DFT results

formula  case  functional  remark  result
Sn(NMe2)4 adsorbed on amorphous HfO2 with 6.7 OH per nm²  non-dissociative adsorption, θ = 0.84 nm⁻²  ωB97M-V//r2SCAN+rVV10  not checked against measurements; one small patch, and a learned potential made the glass; at best metastable, as a reacted form is lower in r2SCAN+rVV10; a bond of the surface opens  adsorption energy (negative if bound) -1.83 eV
amorphous Si₃N₄ with 4.3 NH₂ and 4.3 NH per 100 Å² of surface  bis(ethylcyclopentadienyl)ruthenium adsorbed on a full inhibitor layer of butyltrihydroxysilane (bound by Si(nBu)(OH)3 + NH2* → SiC4H11O3* + NH3; 3.4 per nm²), surface cell area 1.16 nm²  rev-vdW-DF2//r2SCAN+rVV10  not checked against measurements; one patch of a glass that a learned potential made; the slab has a lower form  E_ads of the molecule (negative = bound) -0.86 eV